First-principles data

Calculations on CH<sub>2</sub>CHCH<sub>2</sub>O* → CH<sub>2</sub>CHCHO* + H* on Cu(111) with RPBE//rev-vdW-DF2 yield an activation energy (E<sub>a</sub>) relative to the adsorbed reactant state of 0.99 eV.

Calculations on the reaction cyclo[CCH2CH2CCHCH2CH2CH]* + O* → cyclo[CCCH2CH2CCHCH2CH2]* + OH* on Ir(211) with RPBE//rev-vdW-DF2 (remark: not checked against measurements) yield a reaction energy for separately adsorbed reactants and products of -0.59 eV.

Calculations on the etch step (*Si)SiF3 + Cl2(g) → *SiCl + SiClF3(g) (Cl2 breaking the last Si-Si back bond; once the site has reacted with 2 F2) on (2×1) Si(100) with one fluorine atom chemisorbed on each atom of the surface dimers (supercell cross-section 1.18 nm²) with r2SCAN+rVV10 (remark: its k-points omit Γ, so the gap may be too wide; may include the relief of strain in an etched pit) yield a top of the slab's occupied states relative to vacuum at the end of the step, with any evolved gas removed of -6.79 eV and a lowest unoccupied orbital energy ε<sub>LUMO</sub> of the slab relative to E<sub>vac</sub> (post-step, any volatile product removed) of -5.22 eV.

With scalar-relativistic PBE0, we obtain for an isolated pair of neutral Ti and Ge atoms (lowest electronic state found, head-on collision, by centre-of-mass energy) (remark: not checked against measurements) a minimum approach distance at an energy of 1000 eV of 0.530 Å and a minimum approach distance at an energy of 3000 eV of 0.3688 Å.

Calculations on gaseous RuO(OH)⁺ (singlet, cation of: hydroxooxoruthenium) with ωB97X-D3(BJ) yield a Hirshfeld atomic charge of Ru of 1.06 e, a q<sub>Hirshfeld</sub>(terminal O on central Ru) of -0.08 e and a q<sub>Hirshfeld</sub>(OH) of 0.01 e.

Calculations on Si–O bond cleavage in the low-k organosilicate cluster model Si(OSiH<sub>3</sub>)<sub>2</sub>(CH<sub>3</sub>)–OSiH<sub>3</sub> by HF<sub>2</sub>⁻ with NH<sub>4</sub>⁺ in aqueous solution (3 additional explicit water molecules, 1 M preassociated etchant, associative pathway) with LC-ωPBE-D3(BJ)/SMD//B3LYP-D4 (remark: this method missed its lab check) yield a ΔG of the reactant complex vs. separated reactants (25 °C) of 33.4 kJ mol⁻¹, a relative Gibbs energy of the intermediate adduct (25 °C, separated reactants taken as zero) of 65.7 kJ mol⁻¹ and a ΔG<sub>PC</sub> relative to isolated reactants (T = 25 °C) of 38.1 kJ mol⁻¹.

Calculations on gaseous BHCl2 (name: dichloroborane) with ωB97X-D3(BJ) yield a zero-point vibrational energy of 0.409 eV.

Calculations on interstitial F in TiSi2 [Cmcm] (another low site, F next to 1 Si and 2 Ti, 1.18 Å from the nearest ideal Si site) with DFT-r2SCAN (remark: not checked against measurements) yield an energy above the r2SCAN ground-state configuration (F coordinated by 1 Si and 2 Ti, ZPE not included) of 0.02 eV.

Calculations on a Sn atom (in C8H26N4Sn; bonded to 4 N, and to O of the surface) of reacted Sn(NMe2)4 (turned into C8H26N4Sn (with H2 from the slab, on O)) on (0001) surface of α-quartz (SiO<sub>2</sub>) with 9.7 geminal silanol groups per nm² (coverage = 0.70/nm2) with PBEsol ΔSCF on r2SCAN+rVV10 geometries (remark: its lab check passed, but had no case like this; its calibration, in a metal, may not carry over; other products may be lower) yield a Sn 3d5/2 core-level binding energy (CLBE, from the surface's pre-adsorption vacuum level, aligned to one measured peak) of 492.71 eV.

With r2SCAN+rVV10, we obtain for t-phase ZrO<sub>2</sub> (space group P42/nmc) with 12.5 cation% Ce (in-plane cell vectors of the polar phase's (001) plane scaled by +2% biaxial strain, own orientation of lowest energy, one special quasi-random Zr<sub>28</sub>Ce<sub>4</sub>O<sub>64</sub> cell) (remark: the tetragonal cell is distorted, and is tetragonal only on average) a Z*(Ce), mean of 5.49 e, a Z*(Zr), mean of 5.28 e and a Z*(O), mean of -2.65 e.

With transition-state theory on rev-vdW-DF2//r2SCAN+rVV10, we obtain for the reaction Ru(tmm)(CO)3 → Ru(tmm)(CO)2* + CO* (Ru(tmm)(CO)3 = tricarbonyl(trimethylenemethane)ruthenium) at a full inhibitor layer of HCOOH (bound by HCOOH → CHO2* + ½ H2; 7.6 per nm²), less one molecule per cell, on clean ruthenium (0001) surface (10 Pa gas pressure, 1.57 nm² cell) (remark: not checked against measurements; from a constrained structure, not a true saddle; the inhibitors move aside, over an unknown barrier; the product can fall back, so it assumes a further step that takes 1 s; the top may be a constrained point on the way into the layer; with estimated vibrations) a log10 of the net rate per site in s⁻¹ at 150 °C, ignoring competing reactions of -11.8, a log10 of the net rate per site in s⁻¹ at 250 °C, ignoring competing reactions of -12.3 and a log10 of the net rate per site in s⁻¹ at 350 °C, ignoring competing reactions of -12.6.

Calculations on the attack of H<sub>3</sub>PO<sub>4</sub>(aq) that breaks the Si–N bond of Si(NH<sub>2</sub>)<sub>3</sub>-NHSiF<sub>3</sub> (a cluster representing silicon nitride) (plus 3 explicit H2O, etchant conc. 1 M, proceeding associatively) with B3LYP-D4/C-PCM (remark: this method missed its lab check; probably overstates the barrier, as another protonated group would leave first; ωB97M-V's Si-N barriers are far below those from measured etch rates) yield a ΔG at 25 °C from the lower to the upper of the two points defining the ωB97M-V barrier of 114.7 kJ mol⁻¹.

With r2SCAN ΔSCF on r2SCAN+rVV10 geometries, we obtain for a surface Mo atom (bonded to 10 Mo, and to S of the adsorbate; level with the adsorbate-free surface's top heavy atom; one of 2 alike) beside intact adsorbed BuSH on adsorbate-free Mo(110) (coverage = 0.89/nm2) (remark: its lab check passed, but had no case like this; at best metastable, as a reacted form is lower) a binding energy of the Mo 3d5/2 photoemission line (zero at the Fermi level, calibrated using one measured line) of 227.70 eV, a Mo 3d5/2 relative binding energy (substrate line set to zero) of -0.19 eV, a Mo 3d5/2 core-level shift excluding final-state screening, relative to the same line of the substrate of -0.09 eV and a final-state term of ΔE<sub>B</sub>(Mo 3d5/2) relative to the substrate peak of -0.10 eV.

Calculations on rock salt AlN with Yb on 8.33% of the cation sites (stress-free, one quasi-random Al44Yb4N48 cell) with DFT-PBEsol (remark: the same calculation in r2SCAN+rVV10 missed its lab check) yield a relative energy with respect to the wurtzite phase of 221.1 meV per formula unit.

Calculations on gaseous Co(SiH3)⁻ (quartet, anion of: (silyl)cobalt) with PBE0-D3(BJ)//ωB97X-D3(BJ) (remark: the doublet is spin-contaminated, so the true gap may differ much; a ground state's spin is unsure) yield an electronic energy of the S = 1/2 state relative to the S = 3/2 state of 0.08 eV.

With RPBE ΔSCF on r2SCAN+rVV10 geometries, we obtain for a C atom (in CO; bonded to O, and to 4 W of the surface) of reacted tricarbonyl(1,3-cyclohexadiene)ruthenium (split into C8H8O2Ru (on W) and CO (on W)) on bare W(110) (coverage 0.88 per nm²) (remark: its lab check passed, but had no case like this; other products may be lower) a binding energy of the C 1s photoemission line (zero at the Fermi level, calibrated using one measured line) of 284.75 eV.

Calculations on the reaction N-H* + HfCp(OMe)3 → N-Hf(C5H5)(OMe)2* + MeOH (HfCp(OMe)3 = (cyclopentadienyl)trimethoxohafnium) on AlN(0001) with a mixed 3:1 NH<sub>2</sub>:NH<sub>3</sub> termination, one group on every top Al atom (simulation cell cross-section 1.00 nm²) with r2SCAN+rVV10 (remark: the polar slab has an unscreened field) yield a product-state length of the newly formed Hf–N bond of 2.31 Å.

With LC-ωPBE-D3(BJ)/SMD//B3LYP-D4, we obtain for the Si(NH<sub>2</sub>)(OH)<sub>2</sub>-N(SiH<sub>3</sub>)<sub>2</sub> + H2O reaction in aqueous solution (Si–N cleavage, silicon nitride cluster model) (associative reaction in pure water with 3 more waters included explicitly) (remark: this method missed its lab check; the change with temperature is unreliable; ωB97M-V's Si-N barriers are far below those from measured etch rates) a log10 of the Eyring rate constant per bond (s⁻¹) in pure water at 80 °C of 3.0 and a log10 of the Eyring rate constant per bond (s⁻¹) in pure water at 160 °C of 3.0.

Calculations on Al<sub>0.75</sub>Sc<sub>0.25</sub>N (wurtzite), Y content 8.33% of cation sites ((0001) epitaxial film, 0% biaxial strain, alloy modeled by one Al<sub>32</sub>Sc<sub>12</sub>Y<sub>4</sub>N<sub>48</sub> SQS) with r2SCAN+rVV10 yield a density ρ of 3.579 g/cc, an effective polar phonon wavenumber perpendicular to c of 593 cm⁻¹ and an effective polar optical phonon frequency parallel to the c axis of 476 cm⁻¹.

With transition-state theory on rev-vdW-DF2//r2SCAN+rVV10, we obtain for the reaction [C5H14NSi]* + Hf(NMe2)4 → NMe2* + [C5H14NSi]Hf(NMe2)3* (Hf(NMe2)4 = tetrakis(dimethylamido)hafnium) at a full inhibitor layer of (dimethylamino)trimethylsilane (bound by SiMe3(NMe2) → SiC5H14N* + ½ H2; 2.0 per nm²) on clean cobalt (0001) surface (10 Pa gas pressure, 1.47 nm² cell) (remark: not checked against measurements; a structure isn't fully relaxed; from a constrained structure, not a true saddle; with estimated vibrations) a log10 of the rate constant from the adsorbed state in s⁻¹ at 250 °C of -13.2.

With DD-RSH-CAM, we obtain for Ta on Y's site in YAG (Y3Al5O12) [Ia-3d] a d<sub>min</sub>(Ta–O), q = +2 of 2.07 Å, an off-center displacement of Ta (charge state +2) of 0.01 Å, a d<sub>min</sub>(Ta–O), q = +1 of 2.15 Å, an off-center displacement of Ta (charge state +1) of 0.00 Å, a d<sub>min</sub>(Ta–O), q = 0 of 2.25 Å and an off-center displacement of Ta (charge state 0) of 0.00 Å.

Calculations on an O atom (bonded to 1 In and 2 Zn; 3.53 Å from the defect) at interstitial H (charge -1; as H on metal; nearest metals In at 2.0 Å, In at 2.1 Å, Zn at 2.4 Å, Zn at 2.6 Å and Zn at 2.7 Å) in indium zinc oxide (amorphous, 1 In per 3 Zn) with DFT-r2SCAN (remark: such values missed their lab check; a learned potential made the glass; usually not the lowest form at this charge) yield a nuclear quadrupole coupling constant C_Q of ¹⁷O of 3.76 MHz and an asymmetry parameter of the nuclear quadrupole interaction of 0.80.

With LC-ωPBE-D3(BJ)/SMD//B3LYP-D4, we obtain for attack by HF<sub>2</sub>⁻(aq) on the SiON model cluster Si(NHSiH<sub>3</sub>)<sub>2</sub>(OH)-OSiH<sub>3</sub> with rupture of the Si–O bond (plus 3 explicit H2O, etchant conc. 1 M, proceeding associatively) (remark: this method missed its lab check) an overall free-energy barrier ΔG‡ (25 °C, largest climb from the reactants or any earlier minimum) of 56.5 kJ mol⁻¹ and a common logarithm of the transition-state theory (TST) rate per bond per second in 1 molar etchant at 25 °C of 2.9.

Calculations on a peroxide center from intrinsic hole trapping (q = +2) in InGaZnO<sub>4</sub> quenched to the amorphous state at 3 K/ps (on atoms within a few Å of an O site at the top of the valence band, originally bonded to Ga at 1.86 Å, Zn at 1.88 Å, In at 2.10 Å, Zn at 2.15 Å) with HSE06 (relaxed in HSE06) (remark: a learned potential made the glass; not checked against measurements, and a related check on crystals missed; one site in one model) yield an effective correlation energy U_eff of -1.02 eV.